Computed values

Ag2Pd3Y3 (P6_3/mcm)
functional: r2SCAN
formation energy from the elements: -0.64 eV/atom

Hf4Cu4Ge2Si2Bi3Sb (Fmm2)
functional: PET-OMat-S (machine-learned potential)
volume per atom: 19.3 A^3/atom

InSnBi (P3m1), (11-20) surface, 8.5 Å film
functional: r2SCAN
remark: doubtful
electronic density of states near the Fermi level (within about 0.2 eV): 0.477 states/eV per atom

(111)-oriented antifluorite Mg2C surface, 15.7 Å film
functional: PBEsol
E_surf: 0.96 J m⁻²

TiPbO3 (P2_1/m)
functional: r²SCAN+D3(BJ)
formation energy from the elements: -2.48 eV/atom
measured: TiPbO3 (tetragonal, P4mm): formation enthalpy = -1145.2 kJ/mol (298 K)

(0001)-oriented InRuMg2 surface (P6_3/mmc), 12.5 Å film
functional: r2SCAN
E_surf: 1.01 J m⁻²

(100)-oriented Sc2Y2Ge2N surface (I4/mmm), 6.4 Å film
functional: r2SCAN
work function: 3.41 eV

AlTlCu2S4 (I-4)
functional: MACE-MPA-0+D3(BJ) (machine-learned potential)
formation energy from the elements: -0.57 eV/atom

Co2Pt5Ni5 (C2/m), Ga substituting for Pt (next to 8 Ni and 4 Pt), 1 in 15
functional: HSE06
largest on-site spin moment: 2.398 μ_B

ordered Cd0.5Zn0.5SiP2 (I-4)
functional: AM05
calculated width of the largest electronic gap close to EF: 1.440 eV
calculated HOMO-LUMO gap: 1.440 eV

Fe2Pt2PdNi3 (P4mm), Zn substituting for Ni (next to 4 Fe, 6 Ni and 2 Pd), 1 in 12
functional: r2SCAN
a-axis length: 3.782 Å
c: 7.226 Å
average distance from the dopant site to its 12 nearest neighbors: 2.609 Å
per-atom volume change ΔV/V0: 0.677 %

HgGeSe (Pmn21), (110) surface, 6.6 Å film
functional: PBEsol
E_vac − E_CBM: 4.14 eV